Simulation summary

Compound	Symmetry	System	Functional	Remark	Result	experiment
Al2Cu	P-3m1	(11-20) surface, 7.1 Å film	r2SCAN+rVV10	doubtful: it includes the strain energy of another functional's geometry	surface energy per unit area 1.4 J m⁻²	-
Cu2GeSe3	Cc	Cu_{Ge}^{0}, supercell of 36 atoms	r²SCAN	-	calculated HOMO-LUMO energy gap ΔEHL 0.000 eV	-
TiSi	Cmmm	at a (010) biaxial strain of +0.8%	PBEsol	-	lattice parameter a 3.660 angstrom; b-axis length 4.073 angstrom; c lattice constant 3.816 angstrom	-
SrSO3	P21/m	V substituting for S, 1 in 6	PBEsol	-	net μ_spin per cell 1 Bohr magnetons	-
RuZnB4	Pmm2	Vac_{B}^{0} (site 2 of 2), vs. pure elements, 24 atoms/cell	PBE	-	formation energy E_f 0.7 eV	-
Hf2InC MAX phase	-	Vac_{C}^{0}, supercell of 32 atoms	PBE	-	average outward displacement of the defect's nearest neighbors 0.070 angstrom; largest atomic shift in the host crystal 0.071 angstrom	-
Na4HgP2	R-3m	C_{P}, 1-in-8 replacement	r²SCAN	-	substitution energy 4.7 eV	-
CaGa3Si	I4mm	-	PBE	-	N(E) within ~0.4 eV of EF 0.290 states/eV per atom	-
Ba10InAl10Bi	Pmm2	Y substituting for Ba (next to 6 Al, 7 Ba, 2 Bi and 1 In), 5% Y	PBE	-	N(E) within ~0.4 eV of EF 0.510 states/eV per atom	-
TaAs2	C2/m	-	PBEsol	-	closest atom–atom distance 2.440 angstrom	-
InGa3Se3S	P3m1	neutral Ga vacancy (site 3 of 3), 32-atom cell	PBE+D3(BJ)	-	average outward displacement of the defect's nearest neighbors -0.449 angstrom; largest atomic shift in the host crystal 0.857 angstrom	-
Mo2Co(101) surface	I4/mcm	slab thickness = 5.5 Å	EAM (force field)	-	surface energy per unit area 2.3 J m⁻²	-
TaNb3O10	P1	-	PBEsol	-	hole conductivity effective mass (directional harmonic mean) 4.273 m₀; ΔE_mix vs. C2/c Nb2O5 and C2/c Ta2O5 0.728 meV/atom	-
Cu2O(111) surface	Pn-3m	slab thickness = 7.3 Å	revPBE	-	conduction band minimum below the vacuum level 4.0 eV	Cu2O (Pn-3m): electron affinity = 3.1 eV (approximate value)
Al2AsSb	P3m1	Al_{As}^{0}, supercell of 36 atoms	PBEsol	-	average outward displacement of the defect's nearest neighbors 0.039 angstrom; largest atomic shift in the host crystal 0.086 angstrom	-
rock-salt PbSe	-	-	r²SCAN	-	lattice parameter a 6.178 angstrom	a = 6.122 Å (cubic)
Ga4Se3S	Cm	sheet, 1L	PET-OMat-S+D3(BJ) (machine-learned potential)	-	energy of cleavage 0.3 J m⁻²	-
BaHg	Pm-3m	(110) surface, 8.7 Å film	MACE-MPA-0 (machine-learned potential)	-	surface energy per unit area 0.3 J m⁻²	-
Pb4SeS3	Pm-3m	Se_{S}^{0}, supercell of 32 atoms	PBE0@PBE	-	calculated widest gap in the density of states around EF 1.118 eV; calculated HOMO-LUMO energy gap ΔEHL 1.118 eV	-
Mg3Zn3S2Se3Te	Pm	-	LAK	doubtful: it includes the strain energy of another functional's geometry	ΔEf -1.1 eV atom⁻¹	-
Ga2AlP3(010) surface	Imm2	slab thickness = 11.7 Å	PBE+D3	-	calculated band-gap energy 1.2 eV	-
HfZrMo4	F-43m	Ta_{Zr}, 1-in-4 replacement	PBEsol	-	substitution energy 0.5 eV	-
Si2Se3S	Cm	-	PBE+D3(BJ)	-	average distance between Se and its 2 nearest neighbours 2.294 angstrom; average distance between S and its 2 nearest neighbours 2.156 angstrom	-
Li5ScN2Te	P4/mmm	Li_{i}^{0}, supercell of 36 atoms	LDA	doubtful: the average over energy may be far from the value at the Fermi level itself, and can even change the other way	N(E) within ~0.4 eV of EF 0.075 states/eV per atom	-